Simulation summary

With r²SCAN ΔSCF, we obtain for the nearest metal to an H on metal at interstitial H (charge -1) in amorphous In-Ga oxide (In:Ga = 3:1) (remark: not checked against measurements; a learned potential made the glass; some sites may ionize in a larger cell; some sites aren't minima in HSE06; some sites include a lasting rearrangement of the glass; most sites probably have a lower form) an In 3d binding energy shift scatter (1σ, 26 sites where the selected atom is In) of 0.25 eV. Calculations on the nearest metal to an H on metal at an O vacancy holding one H (charge -1; with two electrons trapped on metals) in amorphous In-Ga oxide (In:Ga = 2:1) with HSE06 ΔSCF on r²SCAN geometries (remark: not checked against measurements; a learned potential made the glass; most sites may ionize in a larger cell; some sites include a lasting rearrangement of the glass; most sites are probably less stable than at charge +1) yield an In 3d binding energy shift scatter (1σ, 8 sites where the selected atom is In) of 0.37 eV. Calculations on the metal atom (of those within 4 Å) whose 1s level changes most at an O vacancy (charge +2) in InGaZnO₄ (amorphous, quench rate = 3 K/ps) with LAK ΔSCF on r²SCAN geometries (remark: not checked against measurements; a learned potential made the glass; some sites include a lasting rearrangement of the glass) yield an In 3d binding energy shift scatter (1σ, 15 sites where the selected atom is In) of 0.26 eV and a Zn 2p binding energy shift scatter (1σ, 12 sites where the selected atom is Zn) of 0.31 eV. Calculations on the metal atom (of those within 4 Å) whose 1s level changes most at an O vacancy (charge +2) in In-Ga-Zn oxide (amorphous, 3:1:2 metal atomic ratio) with r²SCAN ΔSCF (remark: not checked against measurements; a learned potential made the glass; some sites aren't minima in HSE06; some sites include a lasting rearrangement of the glass) yield an In 3d binding energy shift scatter (1σ, 17 sites where the selected atom is In) of 0.22 eV.